KCO2H (Cmcm, #63), (100)-oriented surface, 11.7-Å-thick slab / HISS / calculated lowest direct bandgap: 7.026 eV